Within DFT-LDA, Ca2CdTe3 (space group P-3m1) is found to have a CBM effective mass of 0.34 m₀.

HfTi2Os3Al6 (space group Imm2) was studied in HSE06 hybrid DFT (remark: doubtful), where its CBM effective mass equals 0.33 m₀.

Within r²SCAN+SOC, Rb4ZnP2 (space group R-3m) is found to have a CBM effective mass of 0.29 m₀.

Within r2SCAN meta-GGA, Pb3ZnS4 (space group Amm2) is found to have a CBM effective mass of 0.20 m₀.

Within AM05, Ba3Ca3BiSb2H3 (space group R32) is found to have a CBM effective mass of 0.29 m₀.

Within r2SCAN meta-GGA, Zn2Ge2PAs3 (space group C2) is found to have a CBM effective mass of 0.06 m₀.

K2Li3I5 (space group C2/m) was studied in DFT-LDA, where its CBM effective mass equals 0.29 m₀.

CdTiN2 (space group R-3m) was studied in WC, where its CBM effective mass equals 1.15 m₀.

CsRb2AuF4 (space group Imm2) was studied in SG4, where its CBM effective mass equals 0.80 m₀.

Within r2SCAN meta-GGA, NaLi5TePo2 (space group Imm2) is found to have a CBM effective mass of 0.21 m₀.

Within WC, Li2BaCaAs2 (space group P-3m1) is found to have a CBM effective mass of 0.38 m₀.

lithium metathiogermanate (Li2GeS3) (space group Imm2) was studied in DFT (PBEsol), where its CBM effective mass equals 0.42 m₀.